First-principles data

compound, case, functional, remark, result
"Bi-doped SiGe (F-43m, 7.3×10²⁰ cm⁻³, 3.12% of Ge sites substituted)", "long-range-ordered alloy, regularly spaced neutral dopants, constrained to the pristine r2SCAN cell, no SO coupling", LAK on r2SCAN geometries, the same calculation in HSE06 missed its lab check, "calculated Eg(charged) − Eg(neutral) for the undoped host with as many extra electrons in jellium -0.003 eV; m*e,opt of the undoped host at matched carrier density with jellium compensation 0.376 m_0; unscreened Drude plasma energy with the dopants replaced by jellium at the same free-electron density 1.64 eV"
SiGe (F-43m) with Sb on 3.7% of the Ge sites (8.7×10²⁰ cm⁻³), "ordered alloy, periodic array of neutral dopants, at the undoped r2SCAN lattice, no spin-orbit coupling", r2SCAN, the same calculation in HSE06 missed its lab check, "calculated Eg(charged) − Eg(neutral) for the undoped host with as many extra electrons in jellium -0.010 eV; m*e,opt of the undoped host at matched carrier density with jellium compensation 0.376 m_0; unscreened Drude plasma energy with the dopants replaced by jellium at the same free-electron density 1.78 eV"
"Al-doped SiGe (F-43m, 2.2×10²⁰ cm⁻³, 0.926% of Ge sites substituted)", "long-range-ordered alloy, regularly spaced neutral dopants, constrained to the pristine r2SCAN cell, no SO coupling", LAK on r2SCAN geometries, the same calculation in HSE06 missed its lab check, "calculated shift in band-gap energy when the undoped host is given as many holes, balanced by a uniform negative background charge 0.004 eV; optical mass of the pristine host at the same hole density with compensating jellium 0.305 m_0; unscreened plasma energy of the undoped host at the same hole concentration with a jellium background 0.991 eV"
"substitutional Si_(1−x)B_x (Fd-3m, x = 3.12%, [B] = 1.5×10²¹ cm⁻³)", "periodic charge-neutral doping, pristine r2SCAN lattice constants, SOC not included", TASK on r2SCAN geometries, the same calculation in HSE06 missed its lab check, "calculated shift in band-gap energy when the undoped host is given as many holes, balanced by a uniform negative background charge 0.034 eV; optical mass of the pristine host at the same hole density with compensating jellium 0.363 m_0; unscreened plasma energy of the undoped host at the same hole concentration with a jellium background 2.42 eV"
InAs (F-43m) with Zn on 6.25% of the In sites (1.1×10²¹ cm⁻³), "periodic array of neutral dopants, at the undoped r2SCAN+rVV10 lattice, no spin-orbit coupling", HSE06 on r2SCAN geometries, this method missed its lab check, "calculated shift in band-gap energy when the undoped host is given as many holes, balanced by a uniform negative background charge -0.011 eV; increase in the absorption threshold energy on adding the same number of holes to the undoped host in jellium 0.585 eV; optical mass of the pristine host at the same hole density with compensating jellium 0.478 m_0; unscreened plasma energy of the undoped host at the same hole concentration with a jellium background 1.79 eV"
"Lu-doped ZnO (P63mc, 6.25% of Zn sites substituted, 2.6×10²¹ cm⁻³)", "periodic charge-neutral doping, pristine r2SCAN lattice constants, SOC not included", LAK on r2SCAN geometries, the same calculation in HSE06 missed its lab check, "calculated Eg(charged) − Eg(neutral) for the undoped host with as many extra electrons in jellium -0.026 eV; upward shift of the absorption onset energy (pristine host, same electron density, uniform neutralising background) 1.948 eV; m*e,opt of the undoped host at matched carrier density with jellium compensation 0.579 m_0; unscreened Drude plasma energy with the dopants replaced by jellium at the same free-electron density 2.51 eV"
InGaZnO4 in the R3m structure with 25% Ge occupancy of the In positions (dopant density 3.1×10²¹ cm⁻³), "Ga and Zn ordered into separate layers, periodic impurities in the neutral charge state, lattice vectors from r2SCAN before doping, SOC off", r2SCAN, the same calculation in HSE06 missed its lab check, "calculated Eg(charged) − Eg(neutral) for the undoped host with as many extra electrons in jellium -0.003 eV; upward shift of the absorption onset energy (pristine host, same electron density, uniform neutralising background) 1.999 eV; m*e,opt of the undoped host at matched carrier density with jellium compensation 0.656 m_0; unscreened Drude plasma energy with the dopants replaced by jellium at the same free-electron density 2.54 eV"
P42/mnm phase of SnO2 containing 1.1×10²¹ hydrogen atoms per cm³ in place of 2.08% of its oxygen atoms, "periodic charge-neutral doping, pristine r2SCAN lattice constants, SOC not included", r2SCAN, the same calculation in HSE06 missed its lab check, "calculated Eg(charged) − Eg(neutral) for the undoped host with as many extra electrons in jellium -0.007 eV; upward shift of the absorption onset energy (pristine host, same electron density, uniform neutralising background) 1.483 eV; m*e,opt of the undoped host at matched carrier density with jellium compensation 0.405 m_0; unscreened Drude plasma energy with the dopants replaced by jellium at the same free-electron density 1.98 eV"
F-43m SiGe with [Bi_Ge] = 1.5×10²¹ cm⁻³ (6.25% of Ge sites), "long-range-ordered alloy, regularly spaced neutral dopants, constrained to the pristine r2SCAN cell, no SO coupling", TASK on r2SCAN geometries, the same calculation in HSE06 missed its lab check, calculated Eg(charged) − Eg(neutral) for the undoped host with as many extra electrons in jellium -0.048 eV
4H-SiC (P63mc) with P on 1.56% of the C sites (7.6×10²⁰ cm⁻³), "periodic array of neutral dopants, site beside 4 Si (hexagonal), at the undoped r2SCAN lattice, site symmetry 3m, no spin-orbit coupling", LAK on r2SCAN geometries, "the same calculation in HSE06 missed its lab check; another form is close in energy, and other methods may prefer it", "calculated Eg(charged) − Eg(neutral) for the undoped host with as many extra electrons in jellium -0.019 eV; m*e,opt of the undoped host at matched carrier density with jellium compensation 0.432 m_0; unscreened Drude plasma energy with the dopants replaced by jellium at the same free-electron density 1.55 eV"
3C-SiC (space group F-43m) doped with 3.0×10²¹ cm⁻³ Sb occupying 6.25% of the Si sites, "periodic charge-neutral doping, pristine r2SCAN lattice constants, SOC not included", LAK on r2SCAN geometries, the same calculation in HSE06 missed its lab check, "calculated Eg(charged) − Eg(neutral) for the undoped host with as many extra electrons in jellium -0.103 eV; m*e,opt of the undoped host at matched carrier density with jellium compensation 0.414 m_0; unscreened Drude plasma energy with the dopants replaced by jellium at the same free-electron density 3.17 eV"
GaN (P63mc) with Si on 6.25% of the Ga sites (2.7×10²¹ cm⁻³), "periodic array of neutral dopants, at the undoped r2SCAN lattice, no spin-orbit coupling", TASK on r2SCAN geometries, the same calculation in HSE06 missed its lab check, "calculated Eg(charged) − Eg(neutral) for the undoped host with as many extra electrons in jellium -0.101 eV; upward shift of the absorption onset energy (pristine host, same electron density, uniform neutralising background) 2.148 eV; m*e,opt of the undoped host at matched carrier density with jellium compensation 0.601 m_0; unscreened Drude plasma energy with the dopants replaced by jellium at the same free-electron density 2.51 eV"
"S-doped InP (F-43m, 6.1×10²⁰ cm⁻³, 3.12% of P sites substituted)", "periodic dopant array, charge state q = 0, cell fixed to the undoped r2SCAN+rVV10 lattice, no SOC", HSE06 on r2SCAN geometries, this method missed its lab check, calculated Eg(charged) − Eg(neutral) for the undoped host with as many extra electrons in jellium -0.034 eV
InGaZnO4 (R3m) with Ge on 25% of the Zn sites (3.1×10²¹ cm⁻³), "crystal with Ga and Zn in separate layers, periodic array of neutral dopants, at the undoped r2SCAN lattice, no spin-orbit coupling", HSE06 on r2SCAN geometries, this method missed its lab check, "calculated Eg(charged) − Eg(neutral) for the undoped host with as many extra electrons in jellium -0.433 eV; upward shift of the absorption onset energy (pristine host, same electron density, uniform neutralising background) 2.531 eV; m*e,opt of the undoped host at matched carrier density with jellium compensation 0.707 m_0; unscreened Drude plasma energy with the dopants replaced by jellium at the same free-electron density 3.46 eV"
"Al-doped Si (Fd-3m, 9.2×10²⁰ cm⁻³, 1.85 at.% substitutional Al)", "periodic charge-neutral doping, pristine r2SCAN lattice constants, SOC not included", r2SCAN, the same calculation in HSE06 missed its lab check, "calculated shift in band-gap energy when the undoped host is given as many holes, balanced by a uniform negative background charge 0.019 eV; optical mass of the pristine host at the same hole density with compensating jellium 0.373 m_0; unscreened plasma energy of the undoped host at the same hole concentration with a jellium background 1.84 eV"
heavily As-doped 4H-SiC (P6_3mc) with 2.08% substitution on the Si sublattice (1.0×10²¹ cm⁻³), "r2SCAN cell dimensions of the dopant-free crystal, periodic neutral dopants, k site 4-fold coordinated by C, local point group 3m, spin-orbit effects excluded", r2SCAN, "the same calculation in HSE06 missed its lab check; another form is close in energy, and other methods may prefer it", "calculated Eg(charged) − Eg(neutral) for the undoped host with as many extra electrons in jellium -0.009 eV; m*e,opt of the undoped host at matched carrier density with jellium compensation 0.429 m_0; unscreened Drude plasma energy with the dopants replaced by jellium at the same free-electron density 1.80 eV"